Rb₂Cu₂ThS₄ (C2/m, no. 12) by HSE06 => calculated energy gap 1.98 eV
ZnAlON (Pca2₁, no. 29) by HSE06 => calculated energy gap 2.72 eV
AlAsS₃ (C2/m, no. 12) by HSE06 => calculated energy gap 2.24 eV
Tl3Cu2Br2Cl5 (I4/mmm) by HSE06 => calculated energy gap 0.22 eV
Cs₂TcBr₆ (Fm3̄m, no. 225) by HSE06 => calculated energy gap 2.73 eV
Ti8V2Fe (C2/m) by r²SCAN => calculated energy gap 0.00 eV
RbInCl₂F₂ (P4/mmm, no. 123) by HSE06 => calculated energy gap 4.89 eV
K₂Ba(SO₄)₂ (R3̄m, no. 166) by HSE06 => calculated energy gap 7.81 eV